First-principles data

SCAN gives a (110) slab of NbWGe$_{4}$ in C2/m, #12 (6.2 Å thick layer) (remark: doubtful: it includes the strain energy of another functional's geometry) a surface energy of 1.88 J m⁻².
LDA predicts that a (10-10) slab of YAu$_{4}$Zn$_{3}$ in R-3m, #166 (3.8 Å thick layer) (remark: doubtful: it includes the strain energy of another functional's geometry) has a surface energy of 1.49 J m⁻².
r²SCAN+SOC predicts that a (100) slab of Au$_{3}$Ag$_{2}$In in Pmmn, #59 (9.6 Å thick layer) (remark: doubtful: it includes the strain energy of another functional's geometry) has a surface energy of 0.80 J m⁻².
LDA+SOC predicts that a (001) slab of Hf$_{2}$N in Pnnm, #58 (8.0 Å thick layer) (remark: doubtful: it includes the strain energy of another functional's geometry) has a surface energy of 2.73 J m⁻².
r²SCAN predicts that a (110) slab of TaNb$_{2}$Mo$_{3}$ in P4/mmm, #123 (6.8 Å thick layer) has a surface energy of 2.90 J m⁻².
HISS gives a (100) slab of Ca$_{2}$AlF$_{8}$ in C2/m, #12 (13.1 Å thick layer) (remark: doubtful: it includes the strain energy of another functional's geometry) a surface energy of 0.62 J m⁻².
r²SCAN predicts that the (100) surface of Ti2VO4 in Fdd2 (4.7 Å film) (remark: doubtful) has a surface energy of 1.58 J m⁻².
PET-MAD-S 1.6 (machine-learned potential) gives a (110) slab of rock-salt AgBr in Fm-3m, #225 (14.0 Å thick layer) a surface energy of 0.35 J m⁻².